First-principles data

* hydroxylated monoclinic HfO2(-111), with 2.3 terminal OH and 2.3 bridging OH per nm², Mo atom (in MoO2; bonded to 2 O, and to 3 O of the surface) of the adsorbed product of the step O-H* + O-MoO2Cl* → (O)2MoO2* + HCl (earlier: MoO2Cl2 binds at O-H and loses Cl as HCl), coverage 0.76 per nm²: r²SCAN ΔSCF on r²SCAN+rVV10 geometries (remark: not checked against measurements; the product may have lower forms; less sure for a transition metal in a compound) Mo 3d5/2 core-electron binding energy shift (ΔCEBE) from Mo attached to 2 O and 2 Cl in an isolated MoO2Cl2 molecule -2.61 eV, Mo 3d5/2 core-level shift in the initial-state approximation, referenced to Mo with 2 O and 2 Cl bonded neighbours in gaseous MoO2Cl2 -1.20 eV, final-state term of ΔE_B(Mo 3d5/2) relative to Mo coordinated to 2 O and 2 Cl in gaseous MoO2Cl2 -1.41 eV